compound & space group & theory & magnetic moment [μB per atom] \\
\hline
Sc4IrB2As & I4/mcm & r2SCAN & 0.05 \\
K4VI6 & Im-3m, cubic & r²SCAN+rVV10 & 0.00 \\
LiAl2SbO6 & R-3 & r2SCAN & 0.00 \\
NaLaVO4 & I4mm, tetragonal & r²SCAN+U & 0.00 \\
CaAlBO4 & I-4, tetragonal & r2SCAN & 0.00 \\
MnGeF8 & C2/m & r²SCAN+U & 0.00 \\
Sc3NiSi3 & C2/m, monoclinic & r2SCAN & 0.00 \\
LiCdP & P-3m1, trigonal & r2SCAN & 0.00 \\